DFT results

Task: estimate the r2SCAN+rVV10 result for Ba2MgO3 (C2/c).
Answer: density 5.50 g/cm³, energy above competing phases 34 meV/atom and cohesive energy 5.32 eV/atom

Task: estimate the r2SCAN meta-GGA result for Al2GeRu2 (I4/mmm).
Answer: density 7.98 g/cm³, energy above competing phases 113 meV/atom, cohesive energy 5.24 eV/atom and states at Fermi level 0.11 per eV per atom

Q: What does r2SCAN meta-GGA give for In2S2Se (P-3m1)?
A: The density is 4.68 g/cm³, the energy above competing phases is 28 meV/atom and the cohesive energy is 3.36 eV/atom.

Task: estimate the r2SCAN meta-GGA result for CsSr2LaRu4Ir4Si4As4 (P4/mmm).
Answer: density 8.52 g/cm³, energy above competing phases 27 meV/atom, cohesive energy 5.43 eV/atom and states at Fermi level 0.40 per eV per atom